Computed values

film of LaS (100) on hexagonal CdSe (101̄0) | r2SCAN+rVV10 with HSE06 band edges (remark: this method failed a lab check: a barrier's change between two metals on one substrate) | Φ_Bn: -0.25 eV | Φ_Bp: 1.71 eV
HfNb on a-HfO₂ | r2SCAN with HSE06 band edges (remark: a learned potential made the glass; doubtful) | Φ_Bp: 4.30 eV
film of NbRh₃ (110) on Ge₂Sb₂Te₅ (0001) | r2SCAN+rVV10 | closest atomic contact across the interface: 2.60 Å | interface dipole Δ: -0.74 eV
As in place of Ge or Si at the interface of NiSi0.5Ge0.5(010) on Si0.5Ge0.5(001), 1.62×10¹⁴ per cm² | hybrid DFT (HSE06) (remark: a nearly equal site gives another shift; an idealized interface; the same calculation in r2SCAN failed its lab check) | electron SBH: 0.54 eV | valence-band Schottky barrier: 0.38 eV
largely disordered YZr on a-ZrO₂, with 4.5 O/nm² at the interface | DFT (r2SCAN) (remark: a learned potential made the glass; this method failed its lab check) | gate electrode EWF: 3.652 eV
film of MgSe (100) on ZnO (112̄0) | r2SCAN+rVV10 | work per unit area to separate the interface into two free surfaces: 1.92 J/m2 | closest atomic contact across the interface: 2.03 Å | interface dipole Δ: -0.34 eV
ZnSSe (56.25% Se)/AlGaAs (25% Al) interface on GaAs(110) | HSE06 + spin-orbit coupling (remark: this method failed a lab check: barrier for electrons) | electron barrier from ZnS₀.₄₃₇₅Se₀.₅₆₂₅ into Al₀.₂₅Ga₀.₇₅As: 0.186 eV
amorphous Nb0.7Si0.3O2.35 on SiGe | dielectric-dependent PBE0 (remark: a learned potential made the glass; this method failed its lab check) | theoretical insulator band gap: 5.714 eV
crystalline TaZrN₂ on a-ZrO₂ | r2SCAN with HSE06 band edges (remark: a learned potential made the glass; doubtful) | Φ_Bp: 3.656 eV
I-42d AgAlS2(110) on R-3m BaGeF6(11-20) | r2SCAN+rVV10 with HSE06 band edges | hole barrier from AgAlS₂ into BaGeF₆: 5.02 eV | electron barrier from BaGeF₆ into AgAlS₂: -0.34 eV
NiSi₂ in contact with Si (001), with Er segregation | DFT (r2SCAN) | interfacial energy: 0.19 J/m2
Al (111)–SrVO₃ (110) interface | r2SCAN+rVV10 (remark: this method failed its lab check) | reversible work per unit area to separate the interface into two free surfaces: 1.27 J/m2 | work of adhesion W_ad (at most 2γ_metal): 1.27 J/m2 | equilibrium wetting angle θ_eq: 76 deg
crystalline W3V on amorphous ZrO2 | DFT (r2SCAN) (remark: a learned potential made the glass) | separated-electrode WF: 4.835 eV | work per unit area to separate the interface without relaxation: 3.023 J/m2
Fm-3m RbF(100) on P21/m PbTi3O7(001) | r2SCAN+rVV10 with HSE06 band edges | hole barrier from RbF into PbTi₃O₇: -2.44 eV | electron barrier from PbTi₃O₇ into RbF: 2.01 eV
In0.25Ga0.75As/GaAs on GaAs(001) | HSE06 + spin-orbit coupling | electron barrier from In₀.₂₅Ga₀.₇₅As into GaAs: 0.242 eV | hole barrier from In₀.₂₅Ga₀.₇₅As into GaAs: 0.113 eV | theoretical band gap of In₀.₂₅Ga₀.₇₅As: 0.950 eV | theoretical band gap of GaAs: 1.304 eV
bilayer NbSe₂Br₂ | r2SCAN+rVV10 (remark: this method failed a lab check: work of separation) | energy per unit area required to separate the layers: 0.233 J/m2
La3Nb on amorphous HfO2 | DFT (r2SCAN) (remark: a learned potential made the glass) | separated-electrode WF: 2.709 eV
HfRu on AlN(0001) | r2SCAN with HSE06 band edges (remark: this method failed its lab check) | Φ_Bn: 2.52 eV | Φ_Bp: 3.09 eV
film of MnTe (101̄0) on BaTe₂ (112) | r2SCAN+rVV10 | work per unit area to separate the interface into two free surfaces: 0.62 J/m2 | closest atomic contact across the interface: 3.01 Å | interface dipole Δ: 1.22 eV
film of Ga₂AsP (100) [zincblende (110)] on BeS (110) | r2SCAN+rVV10 | work per unit area to separate the interface into two free surfaces: 0.29 J/m2 | closest atomic contact across the interface: 2.20 Å | interface dipole Δ: 0.15 eV
film of LaRh (010) on Hf₂S (0001) | r2SCAN+rVV10 | work per unit area to separate the interface into two free surfaces: 2.74 J/m2 | closest atomic contact across the interface: 2.60 Å | work function difference (LaRh minus Hf₂S): -1.65 eV
Cr (110)–SrF₂ (110) interface | r2SCAN+rVV10 | interfacial separation: 2.35 Å
film of monoclinic HfO₂ (101̄) on Ir (100) | r2SCAN+rVV10 (remark: an idealized interface; this method failed its lab check) | inverse interface capacitance 1/C_i (ions relaxed): 0.4 m²/F | ΔEOT in the static (relaxed-ion) limit: 0.1 Å
film of Sr₂NI (0001) on Ba₃P₄ (010) | r2SCAN+rVV10 | work per unit area to separate the interface into two free surfaces: 0.28 J/m2 | closest atomic contact across the interface: 3.32 Å | interface dipole Δ: 0.70 eV